Formula	Space group	Case	experiment	Theory	Remark	Result
(110) Cu1 Ga1 O1 S1 surface	P21/c	thickness t = 8.9 Å	-	rMS-RPBEl	-	E_vac − E_CBM 3.73 eV
CaVO3	-	(100) film, about 8 Å thick, with S for the outermost O	-	PBEsol	-	⟨dNN⟩ 1.979 angstrom; height difference Δz between the highest and lowest atoms 8.638 angstrom; shortest interatomic distance between a substituted site and the remainder of the film 2.172 angstrom
HfNbTi2O8	Pmm2	P substituting for O (site 8 of 8), 1 in 16	-	r2SCAN	doubtful	substitution energy 5.77 eV
CsCl-type VRu	-	In dopant on a vanadium site (In(V)), 1 out of 16	-	r2SCAN	-	substitution energy 0.17 eV
(001) Al12 Si1 surface	Im-3	thickness t = 11.4 Å	-	PET-OMat-S (machine-learned potential)	-	surface energy per unit area 0.84 J/m2
Co3 Ni1	Pm-3m	-	-	PBEsol	-	DOS near EF (about ±0.4 eV) 1.022 states/eV per atom; spin polarization near EF -68.17 %; highest spin moment of any atom 1.725 μB
(0001) Pd3 V1 surface	P63/mmc	thickness t = 4.4 Å	-	r2SCAN	-	vacuum work function 4.84 eV
Cr1 Na1 Se2	R3m	-	Cr1 Na1 Se2 (R-3m): ordered moment 2.3 μB (for Cr, neutron diffraction)	r2SCAN+rVV10	-	directionally averaged hole effective mass (harmonic mean) 1.167 m_e; highest spin moment of any atom 3.086 μB
(100) Cu1 Fe1 Pd3 surface	Cmcm	thickness t = 5.8 Å	-	r2SCAN	-	surface energy per unit area 1.82 J/m2
Ga8 S5 Se3	P1	As dopant on a Se site (AsSe) (site 1 of 3), 1 out of 6	-	LDA	doubtful: it includes the strain energy of another functional's geometry	substitution energy 1.70 eV
In5NP2As2	Cm	neutral As-on-P antisite (site 2 of 2), 30-atom cell	-	r2SCAN	-	mean outward relaxation of the nearest neighbours around the defect 0.060 angstrom; greatest distance moved by any host atom 0.064 angstrom
(100) Au1 Cl2 K1 surface	C2/m	thickness t = 8.1 Å	-	GAM	-	VBM depth below vacuum 6.47 eV